First-principles data

With r2SCAN+SOC, we obtain for Si substituting for Sb in In5NAs3Sb (R3m) (1 in 4) (remark: doubtful) a near-Fermi-level density of states (DOS, window half-width ≈ 0.4 eV) of 0.126 states/eV per atom.

With GGA-PBEsol, we obtain for Au substituting for Ni (next to 11 Ni and 1 Ta) in TaNi8 (I4/mmm) (1 in 24) a near-Fermi-level density of states (DOS, window half-width ≈ 0.4 eV) of 1.291 states/eV per atom, a spin polarisation of the electronic states near the Fermi level of -3.59 %, a net spin magnetic moment per cell of 0.728 μB and a max. atomic spin moment ms of 0.055 μB.

With r2SCAN+D3(BJ)-ATM, we obtain for the (110) surface of CaZnSn (F-43m) (9.3 Å film) (remark: doubtful) a near-Fermi-level density of states (DOS, window half-width ≈ 0.2 eV) of 0.085 states/eV per atom.

Calculations on Ag substituting for Zn in Ir3Zn (I4/mmm) (1 in 8) with r2SCAN+SOC yield a substitution energy E_sub of 1.8 eV.

Calculations on neutral antisite Cd on the Mg sublattice (Cd_{Mg}) in CdMg3Se4 (P-43m) (32-atom supercell, elemental reference states) with GGA-PBEsol yield a defect formation enthalpy ΔHf of 1.3 eV.

Calculations on 4Ha-NbSe2 with LAK yield a near-Fermi-level density of states (DOS, window half-width ≈ 0.4 eV) of 0.712 states/eV per atom.

Calculations on neutral antisite Ga on the Co sublattice (Ga_{Co}) in GaCo3Mg2 (R-3m) (24-atom supercell, elemental reference states) with r²SCAN yield a defect formation enthalpy ΔHf of -0.2 eV.

With r²SCAN, we obtain for GaB2P2Sb (P3m1) an E_f of 0.0 eV atom⁻¹.